Crystal; Case; Functional; Remark; Result
Ti atom inserted into amorphous Al3O3N; charge q = +1, EF − E_VBM = Eg/2, mean of the per-cell minimum-energy sites; r2SCAN+rVV10 on r2SCAN geometries; "not checked against measurements; a learned potential made the glass; charge or spin leaves the guest in some cells"; "solution energy (against bulk Ti) 0.54 eV; solution energy (against a free Ti atom) -4.33 eV"
hydroxylated monoclinic HfO2(-111), with 2.3 terminal OH and 2.3 bridging OH per nm²; Cl atom (bonded to P) of intact adsorbed PCl3, coverage 0.76 per nm²; r2SCAN ΔSCF on r2SCAN+rVV10 geometries; "its lab check passed, but had no case like this; at best metastable, as a reacted form is lower"; core-level Cl 2p3/2 binding energy (from the vacuum level of the adsorbate-free surface, calibrated to one measured line) 205.25 eV